Q: What does DFT (PBE) give for MoNbCN (Pm)?
A: The DOS within ~0.2 eV of EF is 0.502 states/eV per atom.

Task: estimate the DFT (PBE) result for Na4Tl2CSe (R-3m).
Answer: V/N 25.7 A^3/atom

Q: What does DFT (r2SCAN) give for CuAu-type In0.5Ga0.5P?
A: The V/N is 22.9 A^3/atom.

Q: What does DFT (PBE) give for Sr2ZrNbO6 (P4/mmm)?
A: The V/N is 14.0 A^3/atom.

Q: What does DFT-LDA give for TiNiSi2 (P4/mmm) (ε_biax = -3% in the (001) plane)?
A: The DOS within ~0.2 eV of EF is 0.509 states/eV per atom, the strain energy per atom is 22.41 meV/atom and the mean in-plane stress σ∥ (positive = tensile) is -10.89 GPa.

Task: estimate the DFT-LDA result for ordered W0.25Mo0.75Te2 (P-6m2) (-3% strain along the [11-20] axis, no transverse cell relaxation).
Answer: theoretical bandgap 0.48 eV

Task: estimate the DFT (PBE) result for RbO3Cl (R3m) (-0.8% uniaxial strain along [1-100]) (remark: without LO-TO splitting).
Answer: highest phonon wavenumber at q = 0 (without LO–TO splitting) 879 1/cm

Q: What does HSE06@PBE give for wurtzite MgO (P63mc)?
A: The theoretical bandgap is 5.07 eV.
Measurements on MgO (rocksalt, Fm-3m) find a band gap of 7.77 eV (300 K).